Hf2S3Se in Cm, No. 8 / r2SCAN+D3(BJ) / average layer spacing d_avg: 5.987 Å
α-trigermanium tetranitride, neutral nitrogen-site vacancy (site 4 of 4), 28 atoms per supercell / revPBE (remark: doubtful: the moment doesn't fit the electron count, so bands are partly filled on this k-mesh) / net spin magnetization integrated over the cell: 0.545 μB / maximum local spin moment: 0.091 μB
TiHfGe2Si2 in F222, No. 22, scandium at the titanium position, 25% Sc doping / DFT (LDA) / average DOS within approximately ±0.4 eV of the Fermi level: 0.373 states/eV per atom
SnGe in P63mc, (10-10) surface, 11.2 Å film, hydrogen-capped / PBE+D3 / E_vac − E_CBM: 3.88 eV
InN in F-43m, neutral In interstitial, 32-atom cell / DFT-PBE / computed largest eigenvalue gap in the neighborhood of the Fermi level: 0.232 eV / computed electronic gap between occupied and empty levels: 0.000 eV; vs measured: undoped InN (zincblende, F-43m): band gap = 0.61 eV (direct)
pyrite-type NiAs2 in Pa-3 / DFT-r2SCAN / average DOS within approximately ±0.4 eV of the Fermi level: 0.265 states/eV per atom
SnGe7 in P-43m, No. 215, neutral tin-site vacancy, 32 atoms per supercell / DFT-PBE / average DOS within approximately ±0.4 eV of the Fermi level: 0.260 states/eV per atom
CdPbSeTe in R3m, No. 160, (11-20)-oriented surface, 4.3 Å thick / DFT-PBEsol / E_vac − E_CBM: 3.62 eV
SnGe2STe2 in Cm, No. 8, (010)-oriented surface, 8.4 Å thick / WC / E_vac − E_VBM: 4.74 eV
In2Ga2AsSb3 in Cm, No. 8 / PET-OMat-S (machine-learned potential) / formation enthalpy: -0.15 eV/atom
α-PbO2-type germanium(IV) oxide, (001)-oriented surface, 4.8 Å thick / DFT-PBE / E_vac − E_CBM: 4.84 eV
B4Al4P6SbAs in Imm2, No. 44 / SCAN (remark: doubtful: it includes the strain energy of another functional's geometry) / formation enthalpy: -0.18 eV/atom
Hg2TeSe in P-4m2, No. 115 / PBE+D4 (remark: doubtful) / G_Hill: 9.17 GPa / aggregate Young's modulus Y (VRH): 25.70 GPa / polycrystalline Poisson's ratio ν (Hill average): 0.402 / v_L (polycrystal): 2.685 km/s / polycrystalline shear wave velocity: 1.089 km/s / elastic-constant Debye temperature T_D: 114.9 K
ThPt2Si2 in P4/nmm / SevenNet-l3i5 (machine-learned potential) / formation enthalpy: -1.13 eV/atom
MnCo2 in P-3m1, (0001) surface, 11.8 Å film / WC (remark: doubtful) / work function Φ: 4.69 eV
ZnCd3Te4 in P-43m, No. 215, selenium at the tellurium position, substitution level 1/16 / DFT-PBE / substitution energy: -0.29 eV
SnTiCa2O6 in P4/mmm, No. 123 / BLYP / V/N: 13.1 Å³/atom
CdI2-type anhydrous magnesium chloride, ultrathin sheet, 2 ML / DFT (LDA) / E_vac − E_CBM: 3.20 eV
B3 aluminium arsenide, selenium at the arsenic position, substitution level 1/16 / PBE+D3 (remark: doubtful) / net spin magnetization integrated over the cell: 0.124 μB / maximum local spin moment: 0.013 μB
KO3Br in R3m, No. 160, (11-20)-oriented surface, 18.1 Å thick / DFT-HSE06 / computed band gap: 5.58 eV
Al2Ga3InN6 in Cm, No. 8, carbon at the nitrogen position (next to 3 Al and 1 Ga), substitution level 1/18 / DFT-r2SCAN / computed largest eigenvalue gap in the neighborhood of the Fermi level: 1.285 eV / computed electronic gap between occupied and empty levels: 0.177 eV
CaAu2Cd in Fm-3m, (110) surface, 4.9 Å film / DFT-r2SCAN / surface energy γ: 0.64 J/m²
Cr2CO in P-6m2, No. 187, (11-20)-oriented surface, 8.2 Å thick / DFT-PBE (remark: doubtful) / mean nearest-neighbour (NN) spacing: 1.967 Å / vertical distance between the film's topmost and bottommost nuclei: 6.853 Å / min. internuclear distance: 1.919 Å
Al4Ba in I4/mmm, No. 139, germanium at the aluminum position (5-fold site), biaxial ε_∥ = +1.5% on (001), doping level 1/20 / DFT (LDA) / substitution energy: -0.34 eV
GeSb2S2Te2 in R3m, No. 160, ultrathin sheet, 1-layer / DFT (LDA) (remark: doubtful) / E_vac − E_CBM: 4.07 eV
MoW3 in R-3m, No. 166, (0001)-oriented surface, 5.5 Å thick / DFT-PBE / work function Φ: 4.13 eV
GeSi9C2 in Cm, No. 8, aluminum at the silicon position (site 4 of 9), substitution level 1/18 / DFT-PBEsol (remark: doubtful: it relaxed to a cell whose proportions differ from the given one's by over 8%) / substitution energy: 0.39 eV
GaAl3N4 in P3m1, neutral Ga vacancy, under +3% of biaxial strain in the (0001) plane, 32-atom cell / DFT-PBEsol / average displacement of first-nearest-neighbor atoms away from the defect site: 0.196 Å / greatest distance moved by any host atom: 0.198 Å
diniobium pentoxide, ultrathin sheet / DFT-HSE06 / E_vac − E_VBM: 10.49 eV
In5P2AsSb2 in R3m, (11-20) surface, 4.4 Å film / DFT-PBEsol / E_vac − E_CBM: 3.66 eV
8H-zinc monosulfide, neutral zinc-site vacancy (site 2 of 4), 48 atoms per supercell / DFT (LDA) (remark: doubtful: the moment doesn't fit the electron count, so bands are partly filled on this k-mesh) / net spin magnetization integrated over the cell: 0.660 μB / maximum local spin moment: 0.123 μB
Hf2CN in P-3m1, No. 164 / DFT (LDA) / average DOS within approximately ±0.2 eV of the Fermi level: 0.292 states/eV per atom / ⟨v_F⟩: 5.526 10⁵ m/s